Simulation summary

Crystal & Space group & Method & Remark & ΔE_mix vs. Cm SnGe2Si9 and Cm SnC2Si9 [meV per atom] \\
\hline
SnGeCSi9 & Cm & PBEsol & doubtful: the cell and its end members may not have kept one structure & 16.67 \\